Calculated properties

Crystal, Space group, Functional, Result
tetragonal SrRhPtSn2, #129, r²SCAN, main component V_zz of the EFG tensor at Sr 1.24 ×10²¹ V/m²; (V_xx − V_yy)/V_zz at the Sr site 0.00; Sr NQCC (absolute value) 9.14 MHz; highest pure quadrupole resonance frequency of strontium 1.52 MHz
tetragonal NaCeSe4, #125, r2SCAN+rVV10, Ce 5d orbital occupancy per atom 1.9; Ce 4f orbital occupancy per atom 1.2; normalized first moment of the occupied Ce 4f projected density of states about the VBM -0.38 eV; Se 4p orbital occupancy per atom 4.4; normalized first moment of the occupied Se 4p projected density of states about the VBM -3.28 eV
tetragonal BaAu3Sn, #107, r²SCAN, theoretical energy gap 0.00 eV
Sc2MnPtC, P4/mmm, r²SCAN, unscreened Drude plasma energy 4.09 eV; first (lowest) plasmon energy 8.95 eV; solar-weighted absorptance of an optically thick sample 46 %; fraction of daylight transmitted by a 10-nm-thick film 38 %; average imaginary part of the interband relative permittivity (800–2500 nm) 28
cubic Ta3Zn3C, #227, r²SCAN, Ta-5d N(E_F) per eV per Ta atom 0.57; Zn-3d N(E_F) per eV per Zn atom 0.012; C-2p N(E_F) per eV per C atom 0.074
tetragonal RuPd4Pt5, #123, r²SCAN, enthalpy of formation -0.03 eV per atom
triclinic InSnS2, #2, r2SCAN+rVV10, V/N 25.4 Å³/atom
rhombohedral Ba2Pd6GeAs, #166, r²SCAN, shear modulus 24.1 GPa; Young's modulus (Y) 66.5 GPa; lateral contraction ratio ν 0.38; density ρ 8.09 g cm⁻³; hydrostatic bulk modulus 91.5 GPa; elastic anisotropy index Aᵁ 1.2
orthorhombic V12Si3P, #47, r²SCAN, average QTAIM atomic volume of V 11.1 Å3; average QTAIM atomic volume of Si 17.4 Å3; average QTAIM atomic volume of P 17.4 Å3
CuCoGaO4, Imma, r2SCAN+U shifted to the HSE06 gap, n_a(589 nm) 3.43; n_b(589 nm) 3.27; refractive index for 589 nm light polarised parallel to the c-axis 4.49
hexagonal Y6IrSn2, #189, r²SCAN, on-site magnetic moment m_Sn -0.06 μ_B
tetragonal Ba2CuAl7, #115, r²SCAN, average QTAIM atomic volume of Ba 26.5 Å3; average QTAIM atomic volume of Cu 22.3 Å3; average QTAIM atomic volume of Al 22.1 Å3